| Formula | Symmetry | Case | Functional | Result |
|---|---|---|---|---|
| PtTe₄ | C2/m | (100) surface | r2SCAN+rVV10 | surface energy 0.36 J/m2 |
| AgVMoTeO₈ | P2₁/c | - | r2SCAN | volume 14.4 Å³/atom |
| Cd₂(SO₄)S | I-42d | (001) surface | r2SCAN | surface energy 0.32 J/m2 |
| Cs₂Au₃Si₄O₈ | P6/mmm | - | r2SCAN | net magnetic moment 0.00 μB/atom |